Calculated properties

Crystal; Symmetry; Method; Remark; Mean electronic relative permittivity; Long-wavelength refractive index (mean over directions)
ZrGeO4; I41md; PBEsol; -; 5.055; 2.248
Mg2CuInS4; I-42m; PBEsol; doubtful; 6.271; 2.504